Simulation summary

According to RPBE//rev-vdW-DF2, the reaction MoCp(CO)2(NO)(g) + 1/4 CH3CH(CH3)OH(g) → Mo(s) + 1/4 CH3C(CH3)O(g) + 11/8 CH2CHCCH(g) + 3/2 CO2(g) + 1/2 N2(g) (remark: this method missed its lab check, putting depositions too far uphill) has an electronic reaction energy of 1.28 eV, a reaction free energy with each gas at 1 bar (200 °C) of -0.69 eV, a reaction free energy with each gas at 1 bar (300 °C) of -1.06 eV and a reaction free energy with each gas at 1 bar (400 °C) of -1.44 eV.
At the rev-vdW-DF2 level, the reaction TiBr4(g) + 7/2 [AlI3]2(g) + 13/2 H2(g) → Al3Ti(s) + 4 AlBrI2(g) + 13 HI(g) (remark: this method missed its lab check, putting depositions too far uphill) shows an electronic reaction energy of 14.59 eV, a reaction free energy with each gas at 1 bar (200 °C) of 9.48 eV, a reaction free energy with each gas at 1 bar (300 °C) of 8.54 eV and a reaction free energy with each gas at 1 bar (400 °C) of 7.62 eV.
According to rev-vdW-DF2, the reaction MoCl4(g) + 3 SiH3N(CH3)2(g) → MoSi2(s) + SiCl4(g) + 3 CH3NCH2(g) + 6 H2(g) (remark: this method missed its lab check, putting depositions too far uphill) has an electronic reaction energy of -0.04 eV, a reaction free energy with each gas at 1 bar (200 °C) of -3.88 eV, a reaction free energy with each gas at 1 bar (300 °C) of -4.53 eV and a reaction free energy with each gas at 1 bar (400 °C) of -5.20 eV.
At the optB88-vdW//rev-vdW-DF2 level, the reaction Ru(C6H6)(chd)(g) + 5/2 (CH3)3CNH2(g) → Ru(s) + 39/4 C2H4(g) + 5/2 HCN(g) (chd: 1,3-cyclohexadiene) (remark: this method missed its lab check, putting depositions too far uphill) shows an electronic reaction energy of 10.09 eV, a reaction free energy with each gas at 1 bar (200 °C) of 2.10 eV, a reaction free energy with each gas at 1 bar (300 °C) of 0.63 eV and a reaction free energy with each gas at 1 bar (400 °C) of -0.83 eV.
At the optB88-vdW//rev-vdW-DF2 level, the reaction Ni(CH2CHCH2)Cp(g) + SiH3N(CH3)2(g) → NiSi(s) + 8/5 CpH(g) + CH3NCH2(g) + 11/5 H2(g) (remark: this method missed its lab check, putting depositions too far uphill) shows an electronic reaction energy of 0.20 eV, a reaction free energy with each gas at 1 bar (200 °C) of -1.75 eV, a reaction free energy with each gas at 1 bar (300 °C) of -2.09 eV and a reaction free energy with each gas at 1 bar (400 °C) of -2.43 eV.
According to rev-vdW-DF2, the reaction Rh(cod)Cp(g) + 69/2 H2O2(g) → Rh(s) + 13 CO2(g) + 43 H2O(g) (cod: 1,5-cyclooctadiene) (remark: this method missed its lab check, putting depositions too far uphill) has an electronic reaction energy of -106.84 eV, a reaction free energy with each gas at 1 bar (200 °C) of -121.01 eV, a reaction free energy with each gas at 1 bar (300 °C) of -123.81 eV and a reaction free energy with each gas at 1 bar (400 °C) of -126.53 eV.
According to rev-vdW-DF2, WSi2 deposition via WO2Cl2(g) + 5 SiH2Cl2(g) → WSi2(s) + SiCl2(g) + 2 SiO(g) + 10 HCl(g) (remark: this method missed its lab check, putting depositions too far uphill) has an electronic reaction energy of 9.80 eV, a reaction free energy with each gas at 1 bar (200 °C) of 5.23 eV, a reaction free energy with each gas at 1 bar (300 °C) of 4.33 eV and a reaction free energy with each gas at 1 bar (400 °C) of 3.44 eV.
At the rev-vdW-DF2 level, the reaction Ni(iPr-amd)2(g) + 2 SiH2I2(g) → NiSi2(s) + 2 CH3CH(CH3)NCCH2(g) + 2 CH3CN(g) + C2H2(g) + 4 H2(g) + 4 HI(g) (iPr-amd: N,N'-diisopropylacetamidinate) (remark: this method missed its lab check, putting depositions too far uphill) shows an electronic reaction energy of 9.87 eV, a reaction free energy with each gas at 1 bar (200 °C) of 1.39 eV, a reaction free energy with each gas at 1 bar (300 °C) of -0.08 eV and a reaction free energy with each gas at 1 bar (400 °C) of -1.55 eV.
According to optB88-vdW//rev-vdW-DF2, the reaction Ir(acac)(CO)2(g) + 3 O3(g) → Ir(s) + 7 CO(g) + 7/2 H2(g) + 3 O2(g) (acac: acetylacetonate) (remark: this method missed its lab check, putting depositions too far uphill) has an electronic reaction energy of -2.14 eV, a reaction free energy with each gas at 1 bar (200 °C) of -9.72 eV, a reaction free energy with each gas at 1 bar (300 °C) of -11.07 eV and a reaction free energy with each gas at 1 bar (400 °C) of -12.43 eV.
At the r2SCAN+rVV10//rev-vdW-DF2 level, the reaction Ni(CH2CHCH2)Cp(g) + 15/4 Al(CH3)3(g) → NiAl(s) + 11/4 Al(CH3)2Cp(g) + 27/4 H2(g) (remark: this method missed its lab check, putting depositions too far uphill) shows an electronic reaction energy of 1.27 eV, a reaction free energy with each gas at 1 bar (200 °C) of -1.59 eV, a reaction free energy with each gas at 1 bar (300 °C) of -1.98 eV and a reaction free energy with each gas at 1 bar (400 °C) of -2.39 eV.
According to RPBE//rev-vdW-DF2, the reaction Co(acac)3(g) + 9/2 SiH2I2(g) → CoSi2(s) + 5/2 SiI2(g) + 9/2 C2H2(g) + 6 CO(g) + 21/2 H2(g) + 4 I(g) (acac: acetylacetonate) (remark: this method missed its lab check, putting depositions too far uphill) has an electronic reaction energy of 25.91 eV, a reaction free energy with each gas at 1 bar (200 °C) of 9.07 eV, a reaction free energy with each gas at 1 bar (300 °C) of 6.06 eV and a reaction free energy with each gas at 1 bar (400 °C) of 3.03 eV.
At the RPBE//rev-vdW-DF2 level, the reaction TiCpCl3(g) + 4 SiH2I2(g) → TiSi2(s) + CpH(g) + 3/2 SiCl2(g) + 1/2 SiI2(g) + 7 HI(g) (remark: this method missed its lab check, putting depositions too far uphill) shows an electronic reaction energy of 7.60 eV, a reaction free energy with each gas at 1 bar (200 °C) of 4.11 eV, a reaction free energy with each gas at 1 bar (300 °C) of 3.46 eV and a reaction free energy with each gas at 1 bar (400 °C) of 2.81 eV.